According to rev-vdW-DF2//r2SCAN+rVV10, the reaction WOCl4 → WOCl3* + Cl* at a full inhibitor layer of aniline (bound by aniline → C6H6N* + ½ H2; 2.7 per nm²) on W (110), bare (surface cell area 1.48 nm²) (remark: not checked against measurements) has a final-state energy with products adsorbed, relative to reactants at infinite separation of -1.76 eV.

According to RPBE//r2SCAN+rVV10, the reaction ZrCp(NMe2)3 → Zr(NMe2)3* + C5H5* (ZrCp(NMe2)3 = (cyclopentadienyl)tris(dimethylamido)zirconium) on clean TiN(100) surface (surface cell area 1.16 nm²) (remark: not checked against measurements) has a final-state energy with products adsorbed, relative to reactants at infinite separation of 1.37 eV.

According to optB88-vdW//r2SCAN+rVV10, the reaction O-H* + Co(iPr-amd)2 → O-Co(iPr-amd)* + HiPr-amd (Co(iPr-amd)2 = bis(N,N'-diisopropylacetamidinato)cobalt) at a full inhibitor layer of (dimethylamino)trimethylsilane (bound by SiMe3(NMe2) + H* → SiC3H9* + C2H7N; 2.8 per nm²) on amorphous SiO2 with 4.1 OH per 100 Å² of surface (surface cell area 1.45 nm²) (remark: not checked against measurements; a higher saddle may lie on the way; from a constrained structure, not a true saddle; one patch of a glass that a learned potential made; the slab has a lower form; the true top may be higher) has a saddle-point energy relative to the isolated reactants of 1.41 eV, a reaction barrier from the adsorbed state of 2.58 eV and a transition-state destabilization by the inhibitor (positive if raised), inhibited minus uninhibited surface at their respective best sites of 2.65 eV.

At the transition-state theory on r2SCAN+rVV10 level, the reaction Ru(dmbd)(CO)2* + H2 → RuH(CO)2(dmbd·H)* (and then RuC8H12O2 leaves to the gas) on Si(100)-(2×1), with one H on each dimer atom, carrying the product of Ru(dmbd)(CO)3 → Ru(dmbd)(CO)2* + CO (1.18 nm² surface unit cell, gas-phase pressure of 10 Pa) (remark: not checked against measurements; an approximate top, which may be no true saddle; an upper limit) shows a log10 of the site-normalized net reaction rate in s⁻¹ at 150 °C, with competing channels neglected of -11.0, a log10 of the site-normalized net reaction rate in s⁻¹ at 250 °C, with competing channels neglected of -7.9, a log10 of the site-normalized net reaction rate in s⁻¹ at 350 °C, with competing channels neglected of -5.8 and a log10 of the site-normalized net reaction rate in s⁻¹ at 450 °C, with competing channels neglected of -4.3.